{"formula": "SiO2(101) (α-cristobalite, 4.9 single silanols/nm²)", "case": "band of the C-C stretch of CH bonded to two C and Ru (mixed with the bend of CH bonded to two C and Ru; scissor of CH2 bonded to C and Ru; one mode per cell) at the reacting site after the step O-H* + Ru(EtCp)(dmpd) → O-Ru(dmpd)* + EtCpH (dmpd = 2,4-dimethylpentadienyl), 1.6 nm² per periodic cell", "xc": "PBEsol", "remark": "not checked against measurements; the product may have lower forms", "infrared intensity (per cell, field normal to the surface) [km/mol]": 0.8}